First-principles data

We ran one-shot HSE06 on r²SCAN+rVV10 orbitals and geometries on a Pca2_1 ZrO2 (111) slab in vacuum (6 cation layers) (polar axis c, with 1 × (OH⁻ added on the positive face and H⁺ added on the negative face), doped with 2 Al for Zr and 1 O vacancy per 46 Å² cell, dopants in the outermost cation layer at the polarization's positive face) (remark: the same calculation in r2SCAN+rVV10 missed its lab check; includes a lasting rearrangement of the host) and found that its E(Al in the given layer) − E(Al at the film center) is -0.815 eV per Al.